formula  space group  system  theory  result
trigonal HfAl₄C₄  P-3m1  point defect Hᵢ  r²SCAN  binding energy (BE) of one additional H atom 0.05 eV; effective volume of one added hydrogen atom 1.4 Å3; total magnetic moment of the cell with one extra H atom relative to the pristine cell 0.00 μ_B
tetragonal Ru₃Ge  P4/mmm  -  PBEsol  calculated electronic band gap 0.0 eV